First-principles data

ωB97M-V/SMD//B3LYP-D4 gives rupture of the silicon–oxygen bond of the low-k organosilicate model compound Si(CH3)(OH)2-OSi(OH)3 by H3PO4 in an aqueous medium (associative pathway, 3 additional explicit waters, etchant concentration 1 mol/L) (remark: this method missed its lab check) a ΔG(separated reactants → reactant complex) at 25 °C of 21.6 kJ/mol, a Gibbs free energy change for forming the intermediate adduct from the separated reactants at 25 °C of 75.8 kJ/mol, a ΔG_TS2 (Si-O breaking + H transfer, T = 25 °C, relative to the free reactants) of 85.0 kJ/mol and a product-complex free energy at 25 °C, referenced to the free reactants of 17.8 kJ/mol.
harmonic transition-state theory on r2SCAN+rVV10//rev-vdW-DF2 predicts that the step with initial state cyclo[C(CH(CH2)2)CCHC(CH3)(O)CCH]* and final state cyclo[C(CH(CH)(CH2))CCHC(CH3)(O)CCH]* + H* on Ru (10-15) (remark: the same calculation in rev-vdW-DF2 missed its lab check on barriers) has a base-10 logarithm of the forward reaction rate constant in s⁻¹ at 200 °C of 8.4, a base-10 logarithm of the forward reaction rate constant in s⁻¹ at 300 °C of 9.2, a base-10 logarithm of the forward reaction rate constant in s⁻¹ at 400 °C of 9.8 and a log10 k_b (s⁻¹ per site, unit coverages) at 300 °C of 4.7.
rev-vdW-DF2 gives a (0001)-oriented Ti5Si3 surface (space group P63/mcm) (outer planes as cut: Ti3Si3/Ti2/Ti3Si3/Ti2 at depths of 0.0/1.3/2.6/3.8 Å) (remark: not checked against measurements) an E_vac − E_F of 4.54 eV. In experiments on Ti5Si3 (P63/mcm), the work function is 3.71 eV.
r2SCAN+rVV10 predicts that the reaction MoOCl4 → MoOCl3* + Cl* at a full inhibitor layer of butylphosphonic acid (bound by BuPO3H2 → PC4H10O3* + ½ H2; 5.6 per nm²) on TiN (100), bare (1.78 nm² supercell) (remark: not checked against measurements; a surface atom is drawn up, over an unknown barrier; from a constrained structure, not a true saddle; its electronic state is in doubt) has an E_TS − E(separated reactants) of 4.55 eV and an inhibitor-induced shift in transition-state energy (inhibited minus uninhibited surface, each at its best site) of 10.00 eV.